DFT results

Formula	Symmetry	Case	Method	Remark	Result
Nb1 S2	R-3m	under uniaxial strain of -3% in the [11-20] direction	LDA	-	density of states within about 0.2 eV of the Fermi energy 0.582 states/eV per atom; Fermi-surface average of vF 4.497 10⁵ m/s
Mg1 Pd1 Zn1 Zr1	F-43m	-	PET-OMat-S (machine-learned potential)	without LO-TO splitting	ω_max(Γ) 250 cm-1